WSi2, ledge along [1-11] on the (110)-oriented surface, single-layer step on vicinal C11b (4 3 -1), unreconstructed, L_terrace = 13.7 Å, PBEsol third-lowest-energy termination at midpoint chemical potentials, least-coordinated W with CN 5, deficit of 1 Si atom per step period relative to stoichiometry; DFT (PBEsol); relaxation-induced lowering of the step energy E_step per repeat unit along the edge: 202 meV; number of extra broken bonds per step period relative to the terraces (3.13 Å cutoff): 4; period along the step edge: 4.52 Å; ledge height: 2.27 Å
Pt in Fm-3m, step along [011] on the (100) surface, unreconstructed, one layer high, from the vicinal (3 -1 1) surface with terraces 4.2 Å wide; DFT (PBEsol); relaxation-induced lowering of the step energy E_step per repeat unit along the edge: 115 meV; number of extra broken bonds per step period relative to the terraces (3.32 Å cutoff): 1; period along the step edge: 2.77 Å; ledge height: 1.96 Å
W in Im-3m, step edge parallel to [01-1] (vicinal tilt toward (111)) between (211) terraces, obtained from the unreconstructed stepped (322) surface with single-layer steps and 9.1 Å terraces; DFT (PBEsol); relaxation-induced lowering of the step energy E_step per repeat unit along the edge: 182 meV; number of extra broken bonds per step period relative to the terraces (3.28 Å cutoff): 1.33; period along the step edge: 4.46 Å; ledge height: 1.29 Å